Relaxed structures from a DFT study of Sr on Hf's site next to W on Hf's site in HfO2 (P21/c)

They can include metastable forms, forms that only their symmetry keeps from distorting, and reference structures, such as a clean host or a free molecule. Many lattices were held, and may come from another functional. Learned potentials proposed many of the starting structures, and made any amorphous part.

A supercell with the defect (46 Hf, 96 O, 1 Sr and 1 W atoms, charge -2, net moment 2 μB), relaxed in HSE06:
144
Lattice="-4.2489 10.3633 -5.2169 4.2489 10.3633 5.2169 11.0918 -5.1816 -5.2374" pbc="T T T"
Sr 7.765 5.306 -8.959
O 6.048 6.603 -7.825
O 6.485 3.7 -7.665
O 6.696 9.051 -7.741
O 8.476 0.87 -7.051
O 3.322 6.017 -7.017
O 8.478 11.252 -7.043
Hf 5.085 4.971 -6.757
O 8.619 6.065 -6.812
Hf 5.102 10.125 -6.771
Hf 7.307 2.372 -6.314
Hf 2.198 7.55 -6.311
Hf 7.327 7.509 -6.311
O 8.989 -1.684 -6.022
O 3.896 3.459 -6.016
O 9.015 3.457 -6.023
O 3.919 8.623 -6.04
O -1.237 8.674 -5.98
O 9.018 8.673 -6.022
O 10.755 -3.831 -5.482
O 10.853 1.28 -5.357
O 10.842 11.565 -5.352
O 5.74 1.256 -5.342
O 0.648 6.412 -5.345
O 5.733 6.416 -5.291
O 10.864 6.456 -5.302
O 0.624 11.613 -5.327
O 5.719 11.608 -5.35
O 6.215 3.925 -5.091
O 1.11 9.097 -5.119
O 6.218 9.102 -5.128
O -2.159 12.303 -4.463
O 8.046 1.719 -4.41
O 2.928 6.92 -4.411
O 8.005 6.956 -4.357
O 2.923 12.092 -4.42
O 8.018 12.073 -4.442
Hf 9.75 2.828 -4.174
Hf 4.662 7.986 -4.151
Hf -0.461 13.194 -4.159
Hf 4.644 13.159 -4.151
Hf 9.724 13.152 -4.164
Hf 9.798 -2.407 -4.144
Hf 4.659 2.811 -4.145
Hf -0.427 7.952 -4.131
Hf 9.759 7.982 -4.148
Hf 6.885 0.209 -3.694
Hf 11.987 0.23 -3.714
Hf 1.773 5.389 -3.694
Hf 6.866 5.401 -3.696
Hf 11.97 5.416 -3.713
Hf 1.75 10.564 -3.677
Hf 6.868 10.565 -3.712
Hf 11.982 10.568 -3.722
Hf 6.866 15.761 -3.706
O 8.598 -0.882 -3.421
O 3.501 4.338 -3.44
O 8.579 4.323 -3.42
O 3.51 9.518 -3.442
O 8.59 9.502 -3.42
O 3.482 14.679 -3.43
O 8.565 14.685 -3.44
O -1.4 9.39 -3.235
O 10.409 11.627 -2.765
O 5.31 1.331 -2.726
O 10.409 1.338 -2.748
O 0.201 6.508 -2.722
O 5.309 6.532 -2.713
O 10.393 6.51 -2.727
O 0.187 11.691 -2.691
O 5.318 11.696 -2.743
O 5.294 16.885 -2.736
O 5.784 -1.34 -2.502
O 5.79 3.844 -2.502
O 10.882 3.849 -2.539
O 0.675 3.86 -2.504
O 0.848 9.026 -2.473
O 5.797 9.027 -2.512
O 10.896 9.006 -2.511
O 0.682 14.214 -2.489
O 5.777 14.201 -2.508
O 7.613 0.849 -1.807
O 2.498 0.864 -1.801
O 7.596 6.03 -1.783
O 2.512 6.058 -1.814
O 12.704 6.068 -1.845
O 7.615 11.23 -1.819
O 2.533 11.255 -1.823
O 2.513 16.411 -1.813
Hf 4.212 -0.22 -1.522
Hf -0.901 4.965 -1.518
Hf 4.243 4.984 -1.536
Hf 9.326 4.967 -1.541
W -0.843 10.14 -1.519
Hf 4.229 10.153 -1.546
Hf 9.341 10.152 -1.549
Hf -0.901 15.323 -1.527
Hf 4.217 15.319 -1.537
Hf 1.339 2.394 -1.076
Hf 6.44 2.366 -1.088
Hf 11.525 2.375 -1.115
Hf 1.34 7.566 -1.09
Hf 6.443 7.563 -1.085
Hf 11.557 7.562 -1.087
Hf 1.315 12.722 -1.078
Hf 6.449 12.738 -1.093
Hf 1.298 17.924 -1.087
O 3.096 3.487 -0.872
O 8.162 3.439 -0.828
O 13.153 3.514 -0.821
O 3.08 8.642 -0.808
O 8.162 8.638 -0.816
O 3.045 13.824 -0.808
O 4.876 6.449 -0.106
O 9.979 6.44 -0.124
O 4.887 11.619 -0.14
O 0.097 19.31 -0.054
O 5.386 3.945 0.098
O 10.439 3.928 0.096
O 0.23 3.966 0.101
O 0.232 9.141 0.074
O 5.375 9.116 0.093
O 10.459 9.113 0.106
O 0.254 14.265 0.12
O 5.359 14.278 0.108
O 2.064 6.939 0.808
O 7.179 6.913 0.804
O 12.283 6.91 0.798
O 2.091 12.07 0.792
O 7.189 12.084 0.798
O 2.063 17.26 0.793
Hf 3.795 8.003 1.076
Hf 8.901 7.99 1.074
Hf 3.794 13.168 1.077
Hf 6.009 5.402 1.53
Hf 6.007 10.581 1.517
O 2.657 4.392 1.778
O 2.6 9.497 1.797
O 7.73 9.489 1.812
O 2.614 14.661 1.812
O 4.457 11.694 2.446
O 4.45 6.535 2.498
O 4.933 9.042 2.674
Hf 3.336 10.148 3.68
